First-principles data

Compound & Symmetry & System & Functional & Remark & Result & experiment \\
\hline
B$_2$NP & P3m1, #156 & - & LC-ωPBE & - & calculated E$_g$ 5.9 eV & - \\
HfScIn intermetallic & P4/nmm, #129 & - & hybrid DFT (HSE06) & - & formation enthalpy -0.3 eV/atom & - \\
AlInPAs & R3m, #160 & - & DFT (PBEsol) & - & mean atomic volume 24 Å3/atom & - \\
cobalt aluminum silicide Co$_2$Al$_2$Si & P-3m1, #164 & - & DFT-LDA & - & mean atomic volume 12 Å3/atom & - \\
SiC (silicon carbide) & P-4m2, #115 & - & PET-OMAD-S (machine-learned potential) & - & formation enthalpy 0.5 eV/atom & SiC (phase not stated): formation enthalpy = -65 kJ/mol (298 K) \\
H$_2$HgNCl & Pmma, #51 & +0.5% uniaxial strain along [010] & MACE-MPA-0+D3(BJ) (machine-learned potential) & - & softest optical mode frequency at q = 0 (negative if unstable) 38.74 cm-1 & - \\
iridium silicide IrSi$_2$ & Pnnm, #58 & - & LDA (VWN) & - & electronic density of states near the Fermi level (within about 0.4 eV) 0.344 states/eV per atom & - \\
Ti4ZnInO2 & P-6m2 & +2.4% biaxial strain in the (10-10) plane, other dimensions held & PET-OMAD-S (machine-learned potential) & - & softest optical mode frequency at q = 0 (negative if unstable) 63.23 cm-1 & - \\
Sn$_3$SiGe$_4$ & Cm, #8 & +3% uniaxial strain along [001], other dimensions held & DFT (r2SCAN) & - & mean nearest-neighbour (NN) spacing 2.557 Å; minimum first-shell distance around Ge 2.485 Å; maximum distance from Ge to its first-shell neighbors 2.671 Å & - \\
SrHfF6 & Fm-3m & - & DFT (PBEsol) & - & formation enthalpy -3.9 eV/atom & - \\
Hg$_2$Mg$_2$SeTe$_3$ & P3m1, #156 & - & hybrid DFT (HSE06) & - & formation enthalpy -0.7 eV/atom & - \\
KSbS$_2$ & C2/c, #15 & -1.5% uniaxial strain along [010] & DFT (PBEsol) & without LO-TO splitting & maximum zone-center phonon frequency (no LO-TO splitting) 320 cm-1 & - \\
lithium yttrium ruthenium oxide LiY$_2$RuO$_6$ & P2$_1$/c, #14 & - & hybrid DFT (HSE06) & not the ground state; doubtful: differences from other cells or methods may come from unequal k-meshes, smearings or other settings & maximum atom-resolved spin moment 1.830 μ_B & - \\
YZr3Al8 & P3m1 & - & r2SCAN+D3(BJ) & - & electronic density of states near the Fermi level (within about 0.4 eV) 0.385 states/eV per atom & - \\
GaZrN2 & C2/m & - & DFT (r2SCAN) & - & lattice parameter a 4.477 Å; unit-cell parameter b 4.488 Å; c-axis length 4.542 Å; crystallographic density D$_x$ 6.876 g cm⁻³; mean nearest-neighbour (NN) spacing 2.239 Å; average distance from Ga to its 6 nearest neighbors 2.251 Å & - \\
CdB$_2$PbO$_6$ & R-3, #148 & - & r2SCAN+rVV10 & - & average electron effective mass 0.51 m_e & - \\